DFT results

formula	symmetry	system	theory	remark	result
intermetallic PtCu3Al	No. 160	-	EAM (force field)	-	volume 13.2 Å³/atom
calcium titanium tin oxide Ca2TiSnO6	No. 123	-	DFT (PBE)	doubtful	mean electron mass 0.64 m_e
Mn3Co3Pt2	P4mm	+2.4% uniaxial strain along [110]	r2SCAN meta-GGA	not the ground state	calculated band gap 0.00 eV
Ga2Al2AsSb3	No. 160	uniaxial strain ε = -1.5% along [0001]	r2SCAN meta-GGA	-	calculated smallest direct gap 0.696 eV